single layer of NbOI$_{2}$-structured NbOClBr with Cl and Br alternating on the bridging sites and the metal atoms paired across Cl, in a form with the cell's two metals shifted opposite ways, on the polar form's lattice / r²SCAN+rVV10 (remark: not checked against measurements) / E$_{rel}$ (reference: polar structure): 8.46 meV per 8-atom cell
single layer of NbOI$_{2}$-structured TaOBrI with Br and I alternating on the bridging sites and the metal atoms paired across Br, in a form with the metals paired across the other halogen, from a polar start, on its own relaxed lattice / r²SCAN+rVV10 (remark: not checked against measurements; it has no polar well) / E$_{rel}$ (reference: polar structure): 16.02 meV per 8-atom cell
NbOI$_{2}$-type TaOFCl monolayer, F above / Cl below, in a form with no polar shift, on the polar form's lattice / r²SCAN+rVV10 (remark: not checked against measurements; it has no polar well) / E$_{rel}$ (reference: polar structure): 0.0 meV per 8-atom cell
NbOI$_{2}$-type phase of monolayer NbOI$_{2}$, at +2% strain along the halogen-bridged axis with the other axis held, in a form with no polar shift, on the polar form's lattice / r2SCAN meta-GGA (remark: not checked against measurements) / E$_{rel}$ (reference: polar structure): 43.66 meV per 8-atom cell
monolayer HfOI$_{2}$ in the NbOI$_{2}$ structure, in a form with no polar shift, on the polar form's lattice / r²SCAN+rVV10 (remark: not checked against measurements; it has no polar well) / E$_{rel}$ (reference: polar structure): 0.0 meV per 8-atom cell